First-principles data

Within RPBE at r²SCAN's lattice, the H_i-v_O complex in zirconium silicate (space group I41/amd) (charge -2, C1 symmetry) is found to have a bond length H-Zr (the shortest at the defect, 96-site cell, one k-point) of 1.888 Å.